Calculated properties

| Formula | Space group | System | Method | Remark | Result |
|---|---|---|---|---|---|
| Cl impurity at the Σ5 (310)[001] symmetric tilt grain boundary in face-centered cubic Cu | - | substitutional at the most open Cu site, one solute per 0.81 nm² | r2SCAN | this method missed its lab check | segregation energy from a substitutional site in bulk Cu (negative if bound) -1.03 eV |
| Pca2₁ HfO2 with Y on 12.5% and Nb on 12.5% of the cation sites | - | zero stress, single Hf24Y4Nb4O64 SQS, homogeneous polarization switching via Pbcm, O ions crossing the cation planes | HSE06 on r2SCAN+rVV10 geometries | - | theoretical band gap (at the transition state) 4.55 eV |
| rutile titanium dioxide | P42/mnm | C_{Ti} defect | HSE06 | - | distance from the C atom to its nearest neighbour, O (charge +4) 1.29 Å; displacement of the C atom from the lattice site (charge +4) 1.14 Å; distance from the C atom to its nearest neighbour, O (charge 0) 1.28 Å; displacement of the C atom from the lattice site (charge 0) 1.13 Å |
| Au single atom + V_Se(top) in free-standing 1H-WSe2 monolayer | - | - | rev-vdW-DF2 on r2SCAN+rVV10 geometries | the same calculation in r2SCAN+rVV10 missed its lab check | binding energy (at its deepest site, against the free atom, positive if bound) 2.82 eV; energy relative to the free atom (at the transition state for passing through) 2.62 eV; energy relative to an adatom on the pristine sheet (at its deepest site) -1.96 eV; energy relative to an adatom on the pristine sheet (at the transition state for passing through) 3.48 eV |
| amorphous indium gallium zinc oxide with an atomic ratio of In:Ga:Zn = 1:2:1 | - | O atom (bonded to 1 In and 2 Ga; 3.99 Å from the defect) at interstitial H (charge -1; as a hydroxyl; nearest metals Ga at 2.3 Å, In at 2.5 Å, Ga at 2.6 Å, In at 2.8 Å and Ga at 2.9 Å) | r2SCAN | not checked against measurements; a learned potential made the glass; it may ionize in a larger cell; metals trap two of the electrons, and in HSE06 such forms are almost never as stable as charge +1; includes a lasting rearrangement of the glass; without the cell's charged background, about 0.2 eV higher per unit of positive charge; with the core hole its sign may differ | initial-state O 1s binding-energy shift (relative to its element's mean in the defect-free film) -0.27 eV; initial-state O 1s binding-energy shift (relative to the same atom without the defect) -0.45 eV |
| clean α-Al2O3(0001) surface | - | ordered monolayer of the sulfonic acid C6H6O3S (R-SO3H → RSO3* + H*, R = phenyl, H* on a surface anion), 2.56 molecules/nm², 1 per cell | BEEF-vdW on rev-vdW-DF2 geometries | not checked against measurements | reaction energy per molecule (from the uncoated surface and the gas, negative if favourable) -2.73 eV |
| clean AlN(10-10) | - | etch step CH3Cl(g) → CH3 (on 1 Al and 1 N) + Cl (on 1 Al) (CH3Cl breaking its C-Cl bond), A_cell = 0.93 nm² | r2SCAN+rVV10 | - | highest occupied level of the slab (before the step, relative to vacuum) -5.85 eV; lowest unoccupied level of the slab (before the step, relative to vacuum) -2.73 eV; change in the cell's outward dipole (at the transition state, from the surface before the step) 0.09 e Å |
| diffusion of the interstitial N along the Σ3 (112)[1-10] symmetric tilt grain boundary in CsCl-type IrAl | - | - | RPBE | not checked against measurements | segregation energy from the same defect in bulk IrAl (negative if bound) -1.83 eV |
| the gas-phase dissociative ionization e⁻ + SiCl3(OH) → SiCl3 + OH⁺ + 2 e⁻ | - | - | r2SCAN-D4//ωB97X-D3(BJ) | not checked against measurements | thermochemical threshold energy at 0 K 18.26 eV |
| clean Mo(110) | - | ordered monolayer of the thiol C11H24S (R-SH → RS* + ½ H2, R = undecyl), 4.77 molecules/nm², 1 per cell | rev-vdW-DF2 | this kind of calculation missed its lab check; such tilts were far too large | tilt of the tails from the surface normal 34 degrees |
| Al in place of Zr paired with a vacancy of O at the 180° domain wall on (010) in polar orthorhombic (Pca21) ZrO2 | - | with the tetragonal pattern reversed and the polar layers in register, which is locally Pbca, charge +1, defect at (0, 0, 0) and (0.25, -0.25, 0.25) of the non-polar parent's cell, 3-fold O site, one defect per 54 Å² of wall, wall moving with oxygen crossing the cation plane | r2SCAN+rVV10 | not checked against measurements | barrier for the same area of wall without the defect 0.656 eV |
| monoclinic gallium oxide | - | vacancy-assisted diffusion of substitutional Sc on Ga sites, path: the lowest for long-range travel along one line, charge -3 | PBEsol | depends on the cell's size; not checked against measurements | migration barrier 1.95 eV |
| adsorbate-free (111) surface of CoSi2 with Si/Co/Si as its top three atomic layers | - | surface Si atom (bonded to 3 Co, and to O of the adsorbate; 0.1 Å above the adsorbate-free surface's top heavy atom) beside intact adsorbed SiMe3(OMe), surface coverage 0.91 nm⁻² | r2SCAN on r2SCAN+rVV10 geometries | - | Bader charge of Si (ground state) 0.85 e; Bader charge of Si (with the core hole, counting its charge) 0.05 e |
| amorphous Si3N4 with 4.3 NH2 and 4.3 NH per nm² | - | reaction [C5H7O2]* + Hf(OtBu)4 → OtBu* + [C5H7O2]Hf(OtBu)3 (Hf(OtBu)4 = tetrakis(tert-butoxo)hafnium) at a full inhibitor layer of acetylacetone (enol) (bound by Hacac + NH2* → C5H7O2* + NH3; 3.4 per nm²), less one molecule per cell,, 1.16 nm² cell | HSE06-D3(BJ)//r2SCAN+rVV10 | not checked against measurements; crowded by its periodic images; from a constrained structure, not a true saddle; its edge-sharing tetrahedra may be unusually reactive; one patch of a glass that a learned potential made; the slab has a lower form | activation barrier (from the adsorbed state) 5.31 eV |
| *CH3CH(C)NCHC → *CH3C(C)NCHC + *H over Ni(111) | - | - | optB88-vdW//rev-vdW-DF2 | not checked against measurements | reaction energy (each species adsorbed separately) -0.44 eV |
| monoclinic hafnium oxide | - | Ti_{Hf} defect, direction-averaged, at a neutral defect density of 1e20 cm^-3 | HSE06 (partly with r2SCAN force constants) + T-matrix and Boltzmann transport | the same calculation in r2SCAN missed its lab check; the host's anharmonic force constants fit less well than usual | lattice thermal conductivity at 200 K 18.9 W/(m K); lattice thermal conductivity at 400 K 9.01 W/(m K); lattice thermal conductivity at 600 K 6.12 W/(m K) |